Calculations on C3H11ClNOP (P-1) with r2SCAN+rVV10 yield a ratio of bulk to shear moduli (K/G) of 2.69, a speed of longitudinal sound waves of 4.14 km/s, a shear sound velocity of 2.06 km/s, a Debye velocity of 2.31 km/s, a Debye characteristic temperature of 324 K and a minimum lattice thermal conductivity of 1.0 W m-1 K-1.

Calculations on AlGa2V8 (C2/m) with r²SCAN (remark: metallic, and in good metals electrons carry most of the heat) yield a ratio of bulk to shear moduli (K/G) of 1.78, a speed of longitudinal sound waves of 6.36 km/s, a shear sound velocity of 3.61 km/s, a Debye velocity of 4.01 km/s, a Debye characteristic temperature of 496 K and a minimum lattice thermal conductivity of 1.3 W m-1 K-1.